According to DFT-r2SCAN, the Zr-Pd-Ag compound ZrPd2Ag [I4/mmm] has an enthalpy of formation of -0.6 eV atom⁻¹.
At the SevenNet-0 (machine-learned potential) level, potassium metaphosphate (KPO3) [R3m] (remark: without LO-TO splitting) shows a highest-frequency Γ mode without LO–TO splitting of 1178 cm⁻¹.
Measurements on MgWO4 (P2/c) find a density of 6841 kg/m³. At the r²SCAN+rVV10 level, magnesium wolframate (MgWO4) [C2/c] shows a lattice constant a of 6.269 Å, a lattice constant b of 12.00 Å, a unit cell dimension c of 4.829 Å, a volumetric mass density of 6.460 g cm⁻³, a ⟨dNN⟩ of 1.845 Å and a β (conventional cell) of 129.6 °.
According to r²SCAN+D4, Cs2SeI4 [I4/mmm] (+3% biaxial strain in the (001) plane) has a static εr of 7.
At the DFT-r2SCAN level, the Ni-In compound NiIn4 [Pm-3m] shows a density of states N(E) averaged over approximately EF ± 0.2 eV of 0.513 states/eV per atom.
According to DFT-r2SCAN, ScSnIO6 [P312] has a lattice constant a of 5.360 Å, a unit cell dimension c of 5.137 Å, a volumetric mass density of 5.023 g cm⁻³, a ⟨dNN⟩ of 1.985 Å, a shortest center-to-vertex distance in the O coordination polyhedron of 1.893 Å and a first-shell O bond distance (max.) of 2.111 Å.
At the vdW-DF-cx level, cadmium mercury beryllium selenide (Cd2HgBe2Se5) [R3m] shows a hole eff. mass (directional harmonic avg.) of 0.225 m_e.
According to PET-OMat-S (machine-learned potential), sodium lithium zinc selenide (NaLiZnSe2) [P3m1] has an elastic tensor component C44 of 13.11 GPa, an isotropic Poisson ratio (VRH) of 0.265, a longitudinal sound speed in the polycrystalline material of 3.809 km/s, an isotropic aggregate VS of 2.153 km/s and a Debye characteristic temperature from elastic data of 255.9 K.